SiO2 (Cc) by DFT (PBEsol) -> static dielectric constant 3.9; vs lab value: SiO2 (phase not stated): static permittivity 3.9
MgZnO2 (P3m1), +2% biaxial strain in the (0001) plane by DFT (PBE) -> static dielectric constant 8.3
tetragonal TlTcO4 by DFT (PBEsol) -> static dielectric constant 12.0
Cu2GaAlO4 (P-3m1), -0.5% [11-20] uniaxial strain by DFT (PBEsol) -> static dielectric constant 10.0
zincblende ZnS by DFT (PBEsol) -> static dielectric constant 9.0; vs lab value: static permittivity 8 (cubic, 298 K)
ScInGa2N4 (Pm) by DFT (PBE) -> static dielectric constant 12.7
K2TiF6 (P-3m1), +4.5% shear strain between [11-20] and [1-100] by DFT (PBEsol) -> static dielectric constant 10.0
ordered WS0.5Se1.5 (P3m1), biaxial ε_∥ = +0.75%, (0001) plane by PBE+D3(BJ) (remark: doubtful) -> static dielectric constant 13.0
ZrO2 (Pca21), -1% biaxial strain in the (001) plane by DFT (PBEsol) -> static dielectric constant 24.9; vs lab value: ZrO2 (phase not stated): static permittivity 24 (approximate, gate dielectric)
InAl5As6 (P3m1) by DFT (PBEsol) (remark: doubtful) -> static dielectric constant 12.3
rock-salt NaCl (Fm-3m) by DFT (PBE) -> static dielectric constant 6.5; vs lab value: static permittivity 5.62 (static)
defect chalcopyrite CdGa2Se4 by DFT (PBEsol) -> static dielectric constant 11.0; vs lab value: static permittivity 9.7 (in the basal plane)
4H-SiC, biaxial ε_∥ = +1.5%, (0001) plane by DFT-LDA -> static dielectric constant 10.6; vs lab value: unstrained SiC (4H, P63mc): static permittivity 10.2
Ta2O5 (Cmmm), input structure in space group P2/m by DFT-LDA (remark: doubtful) -> static dielectric constant 102.9; vs lab value: Ta2O5 (phase not stated): static permittivity 27 (293 K)
rhombohedral KNbO3 (R3m), +2% [0001] uniaxial strain by DFT (PBE) -> static dielectric constant 23.0; vs lab value: unstrained KNbO3 (Amm2): static permittivity 700 (293 K, approximate value)
Sr2TiSnO6 (I4/m), at 8 GPa by DFT (PBE) -> static dielectric constant 26.6